* RbAuO2 in C2/c: r2SCANh total magnetic moment per atom 0.00 μB per atom
* Gd₃LuS₆ in #51: r2SCAN+rVV10 total magnetic moment per atom 0.70 μB per atom
* CaMnSiO₄ in #62: r2SCAN total magnetic moment per atom 0.00 μB per atom
* CuMgO₂ in #51: r2SCAN total magnetic moment per atom 0.00 μB per atom
* Sr2LuTa3O11 in R-3c: HSE06 total magnetic moment per atom 0.00 μB per atom
* NbSeI in #160: r2SCAN+D4 (remark: the magnetic order is undecided) total magnetic moment per atom 0.17 μB per atom
* PbGeO₃ in #148: r2SCAN+rVV10 total magnetic moment per atom 0.00 μB per atom
* GdBeGa in #194: r2SCAN total magnetic moment per atom 2.46 μB per atom
* CrBr₂ in #14: r2SCAN+rVV10 total magnetic moment per atom 0.00 μB per atom
* Ni₅O₆ in #8: r2SCAN+U total magnetic moment per atom 0.00 μB per atom
* KTi₂ICl₄ in #12: r2SCAN+U total magnetic moment per atom 0.00 μB per atom
* CaCo₃(P₂O₇)₂ in #14: r2SCAN+U total magnetic moment per atom 0.00 μB per atom
* KAgSe in #129: r2SCAN total magnetic moment per atom 0.00 μB per atom
* CaNpF6 in P21/m: r2SCAN total magnetic moment per atom 0.00 μB per atom
* pyrochlore Yb₂Ti₂O₇: r2SCAN (remark: the magnetic order is undecided) total magnetic moment per atom 0.18 μB per atom
* Sr₂EuSnS₄ in #10: r2SCAN total magnetic moment per atom 0.88 μB per atom